Calculated properties

- HfPtS4 (hafnium platinum sulfide) (space group P-3m1), (0001) in-plane biaxial strain of +1%: LDA softest optical mode frequency at q = 0 (negative if unstable) 32.33 cm^-1
- Ga2SeTe2 (space group Imm2): PBEsol (remark: doubtful) CBM effective mass 0.27 m0
- Hg3Mg4S6Se (space group R3m), under 1 GPa: r2SCAN softest optical mode frequency at q = 0 (negative if unstable) 13.26 cm^-1
- CaZn4O5 (calcium zinc oxide) (space group C2/m): PBEsol softest optical mode frequency at q = 0 (negative if unstable) 104.3 cm^-1, average high-frequency dielectric constant 5.154, n_avg (long-wavelength limit, mean over directions) 2.270